First-principles data

Calculations on As on B's site at the coherent twin boundary on (111) in BAs in F-43m (a rotation twin, charge 0, relative to its site in the bulk) with r2SCAN (VASP) (remark: not checked against measurements) yield a relative defect energy ΔE at a hexagonal (h) site 1.1 Å from the fault mid-plane towards the anion-polar face of 0.052 eV, an E$_{seg}$ (cubic stacking, 1.7 Å from the fault midplane toward the cation face) of -0.261 eV, a site energy at 3.8 Å from the fault center toward the anion face (cubic stacking) of 0.099 eV, an E$_{seg}$ (cubic stacking, 4.5 Å from the fault midplane toward the cation face) of 0.040 eV and a site energy at 6.6 Å from the fault center toward the anion face (cubic stacking) of -0.002 eV.
Calculations on Zn on Ag's site at the coherent twin boundary on (111) in Ag in Fm-3m (relative to its site in the bulk) with PBEsol on rescaled r2SCAN geometries (VASP) (remark: not checked against measurements) yield an E$_{site}$ at d = 0.0 Å from the fault center (hexagonal layer) of -0.015 eV and a site energy at 2.4 Å from the fault center (cubic stacking) of -0.004 eV.